r²SCAN+rVV10 predicts that the reaction Ge-H* + Si2Cl6 → Ge-Cl* + SiH(SiCl3)Cl2 (ligand's swap with surface hydrogen; SiCl3 = trichlorosilyl) on H-passivated Ge(100)-(2×1), each dimer atom bonded to one H (in-plane supercell area 1.28 nm²) (remark: not checked against measurements) has an energy barrier measured from the adsorbed state of 1.35 eV, a relative energy of the transition state (zero = separated reactants) of 0.85 eV, a ΔE‡_rev (adsorbed products) of 1.17 eV and a max(E_j − E_i) over all states i and later states j of the reaction path, including the desorbed state of 1.35 eV. ωB97M-V//r²SCAN+rVV10 predicts that the reaction O-H* + InMe3 → O-InMe2* + CH4 (first ligand exchange) on monoclinic HfO₂(1̄11) with a hydroxylated surface: terminal OH 2.3 nm⁻², bridging OH 2.3 nm⁻², H₂O 2.3 nm⁻² (in-plane supercell area 1.31 nm²) (remark: r2SCAN+rVV10 missed its lab check on barriers; other bonds change too) has an energy barrier measured from the adsorbed state of 0.74 eV and a max(E_j − E_i) over all states i and later states j of the reaction path, including the desorbed state of 0.74 eV. rev-vdW-DF2//r²SCAN+rVV10 predicts that the reaction WF6 → WF5* + F* (dissociative adsorption) on adsorbate-free InAs(110) (in-plane supercell area 1.57 nm²) (remark: r2SCAN+rVV10 missed its lab check on barriers) has an energy barrier measured from the adsorbed state of 0.91 eV, a relative energy of the transition state (zero = separated reactants) of 0.51 eV, a reverse barrier of 0.54 eV and an overall barrier height, largest energy difference between any state and a later, higher one of 0.91 eV. r²SCAN+rVV10 gives the reaction SnH3* → SnH2* + H* (decomposition of an adsorbed fragment; the group's H moves to a surface Si atom that is three or more bonds from its site, and its Sn atom bonds to a surface Si atom that is two bonds from its site) at the two atoms of one dimer (Si-SnH3 and Si-H) on otherwise unpassivated Si(001)-(2×1) (in-plane supercell area 2.36 nm²) (remark: this method missed its lab check on barriers; a state with two lone dangling bonds may have a lower, spin-polarized form) an E_a of 0.18 eV and a reverse barrier of 1.39 eV. r²SCAN+rVV10 gives the reaction GeCl3* → GeCl2* + Cl* (decomposition of an adsorbed fragment; the group's Cl moves to a surface Ge atom that is two bonds from its site, and its Ge atom bonds to a surface Ge atom that is two bonds from its site) at the two atoms of one dimer (Ge-GeCl3 and Ge-Cl) on otherwise clean 1 ML Ge/Si(001)-(2×1) (in-plane supercell area 2.36 nm²) (remark: this method missed its lab check on barriers; a state with two lone dangling bonds may have a lower, spin-polarized form; may be too high, as neighbouring dimers tilt alike at a saddle) an E_a of 0.68 eV and a reverse barrier of 0.89 eV. RPBE//r²SCAN+rVV10 predicts that the reaction N-SiH(NMe2)2* + NH3 + NH3 → N-SiH(NH2)(NMe2)* + HNMe2 + NH3 (co-reactant's ligand exchange; following N-H* + SiH(NMe2)3 → N-SiH(NMe2)2* + HNMe2; the grafted Si is bonded to one NH of the surface) on β-Si3N4(0001) with 6.0 NH2 and 6.0 NH per nm² (1.50 nm² cell) (remark: r2SCAN+rVV10 missed its lab check on barriers) has a reaction barrier with respect to the adsorbed initial state of 1.95 eV, a transition state energy E_TS referenced to the non-interacting reactants of 1.95 eV and a ΔE‡_rev (adsorbed products → TS) of 1.95 eV. r²SCAN+rVV10 gives the reaction O-TaCl2(OH)2* + H2O → O-TaCl(OH)3* + HCl (co-reactant's ligand exchange; following O-H* + TaCl5 → O-TaCl4* + HCl and then O-TaCl4* + H2O → O-TaCl3(OH)* + HCl and then O-TaCl3(OH)* + H2O → O-TaCl2(OH)2* + HCl; the grafted Ta is bonded to one O and one OH of the surface) on hydroxylated α-cristobalite SiO₂(101) (single silanols, 4.9 OH/nm²) (A_cell = 1.63 nm²) (remark: this method missed its lab check on barriers; the saddle may be that of another motion) a reaction barrier with respect to the adsorbed initial state of 0.93 eV, a transition state energy E_TS referenced to the non-interacting reactants of 0.06 eV, a ΔE‡_rev (adsorbed products → TS) of 0.03 eV and an overall barrier E_b (biggest climb from any state to a downstream state, up to and including desorption) of 1.48 eV. RPBE//r²SCAN+rVV10 predicts that the ligand transfer F* + CCl4 → Cl* + CFCl3, which hands Cl to a top Al atom (originally bonded to 2 O and 2 F) on α-Al₂O₃(0001) slab with a fluorinated surface holding 10.2 F per nm² (1.37 nm² slab cell) (remark: r2SCAN+rVV10 missed its lab check on barriers; the starting site has a lower form) has an energy barrier from the adsorbed state of 0.67 eV, an apparent activation barrier relative to the separated reactants of 1.08 eV, a barrier for the reverse step, starting from the adsorbed products of 0.70 eV and a largest cumulative energy rise from any state to a later one on the reaction and desorption pathway of 1.08 eV. HSE06-D3(BJ)//r²SCAN+rVV10 gives the reaction AlCl3(g) + H* → AlCl2* + HCl(g) (exchange with a surface group; the molecule's Cl atom bonds to the surface group's H atom, and the rest of the molecule stays on the surface) at a surface N adatom on H-covered InN(0001)-2×2 with N adatoms (1.30 nm² cell) (remark: not checked against measurements; a lower path may exist; the saddle may be that of another motion) an energy barrier measured from the adsorbed state of 3.35 eV, a relative energy of the transition state (zero = separated reactants) of -0.28 eV, a ΔE‡_rev (adsorbed products) of 0.13 eV and a max(E_j − E_i) over all states i and later states j of the reaction path, including the desorbed state of 3.68 eV. HSE06-D3(BJ)//r²SCAN+rVV10 gives the etch step (*P)2(*PF)InF → the surface without it + InF(g) (InF leaving; once the site has reacted with 1 F2) on clean (110) surface of InP (1.47 nm² slab cell) (remark: not checked against measurements; the products lie above the transition state; the saddle covers only part of the step) an E_a of 2.49 eV and a largest cumulative energy rise from any state to a later one on the reaction and desorption pathway of 2.98 eV. r²SCAN+rVV10 predicts that the reaction Cl* + H* → HCl(g) (recombinative desorption) at two top atoms that face each other across a trough (Ga-Cl and N-H) on otherwise clean GaN(10-10) (1.32 nm² cell) (remark: this method missed its lab check on barriers; no saddle was found) has an E_a of 2.87 eV.